Computed values

[r2SCAN meta-GGA] AlNb3O6 [P-1]: V/N = 13.6 Å3/atom
[r2SCAN meta-GGA] Mo2O3 [R-3c]: E_form = -1.87 eV atom⁻¹
[r2SCAN meta-GGA] NaSbF6 (sodium antimony hexafluoride) [R-3]: E_form = -2.73 eV atom⁻¹ [expt.: NaSbF6 (Fm-3m): formation enthalpy -2060 kJ/mol (298 K)]
[DFT (PBEsol)] Sc2Fe3Si [P63/mmc]: compression modulus = 156 GPa
[r2SCAN meta-GGA] TiGe2N4 [P-3m1]: ρ_calc = 5.16 g/cc, decomposition energy (negative if stable) = 54 meV atom⁻¹, atomization energy per atom = 5.14 eV atom⁻¹
[r²SCAN+rVV10] Rb2TiNbSe4 [P3m1]: compression modulus = 58 GPa
[r²SCAN+rVV10] MgSnO [P4/mmm], non-spin-polarized: ρ_calc = 5.67 g/cc, atomization energy per atom = 4.66 eV atom⁻¹, total DOS at the Fermi energy = 0.173 per eV per atom
[r2SCAN meta-GGA] Ba2Sc2Se5 [C2/c]: E_form = -2.12 eV atom⁻¹